Calculated properties

Crystal  Symmetry  System  Functional  Result
KRhSe2  R3m  +3% biaxial strain in the (0001) plane  HSE12  theoretical min. direct gap 2.045 eV; strain energy per atom 17.61 meV atom⁻¹; avg. in-plane stress (+ = tension) 3.995 GPa
Cs$_{3}$TeO$_{4}$F  P-43m  +3% biaxial strain in (111), no Poisson relaxation  HSEsol+SOC  theoretical min. direct gap 4.902 eV
ordered Ga$_{0.5}$Al$_{0.5}$Se$_{0.5}$S$_{0.5}$  P3m1  -3% biaxial strain in (0001), no Poisson relaxation  DD-r²SCANH  theoretical min. direct gap 3.518 eV
ordered In$_{0.5}$Al$_{0.5}$MoO$_{4}$  P-3m1  -  HSE  theoretical min. direct gap 4.179 eV